Simulation summary

Ni$_{3}$H$_{2}$Se (space group I4/mmm)
functional: PBEsol
volume: 9.8 Å³ per atom

intermetallic Ca$_{3}$Cd (space group P4$_{2}$/n)
functional: PBEsol
energy of formation: -0.18 eV per atom

magnesium hydride (MgH$_{2}$) (space group Cmce), (001) surface
functional: r2SCAN+rVV10
ionization potential: 6.80 eV

Rb2Ni2(SO4)3 (space group P213)
functional: r2SCAN+U
shear modulus: 41 GPa
Young's modulus: 103 GPa

scandium osmium telluride (Sc$_{6}$OsTe$_{2}$) (space group P$\bar{6}$2m)
functional: r2SCAN+rVV10, from the Fermi surface
mean plasma frequency: 1.73 eV

PdO2 (space group Pnnm)
functional: full matrix elements in PBEsol, on HSE06's bands
hole mobility from full matrix elements: 230 cm²/(V s)

LuYCu2O4 (space group P-3m1)
functional: r2SCAN
energy of formation: -2.58 eV per atom

zirconium ruthenium silicide (ZrRuSi$_{2}$) (space group Cmcm)
functional: r2SCAN
shear modulus: 77 GPa
Young's modulus: 202 GPa

ZnSc4N3 (space group P63/mmc)
functional: r2SCAN
shear modulus: 75 GPa
Young's modulus: 191 GPa

BiCO$_{3}$ (space group R3m)
functional: HSE06 with spin-orbit coupling
share of the conduction edge's spins on one axis in HSE06: 60 %
spin splitting at the conduction edge in HSE06: 102 meV
band gap with spin-orbit coupling in HSE06: 2.27 eV
share of the valence edge's spins on one axis in HSE06: 99 %
spin splitting at the valence edge in HSE06: 87 meV
linear coefficient of the valence edge's spin splitting in HSE06: 0.38 eV Å

PdBaP$_{2}$O$_{7}$ (space group Pnma)
functional: r2SCAN+rVV10
volume: 14.1 Å³ per atom

NaTaSe2 (space group P63/mmc), temperature: 300, bands: hse06, carriers: holes, doping: 19
functional: r2SCAN's bands fitted to HSE06's (with spin-orbit coupling)
band gap of the bands used, in HSE06 with spin-orbit coupling: 0.82 eV